In3SbTe6 in R3m, rhombohedral, on the lattice of Bi3SbTe6 by rev-vdW-DF2 → average DOS within approximately ±0.2 eV of the Fermi level 0.355 states/eV per atom